| Formula | Case | Method | Remark | Total spin magnetization in charge state -1 [μB] | Nearest-neighbour distance of the O atom (O–Zr), q = -1 [angstrom] | Partial charge of the oxygen atom from intrinsic atomic orbitals, charge state -1 [e] | Largest atomic Hirshfeld spin population, on O, charge state -1 [μB] |
|---|---|---|---|---|---|---|---|
| interstitial O near the interface of orthorhombic Hf0.5Zr0.5O2(100) on amorphous SiO2 | 3.0 Å into the orthorhombic Hf0.5Zr0.5O2 from interface 2, bonded to 1 Hf + 2 Zr at charge +1, bonded to 1 Hf + 2 Zr at charge -2 | HSE | one site in one model; the defect moves or rebonds away from this site; its depth differs with its charge | 1 | 1.995 | -0.78 | 0.60 |